Computed values

## BaRhIrGe2 (I-4m2)
r2SCAN meta-GGA results
bulk modulus: 74 GPa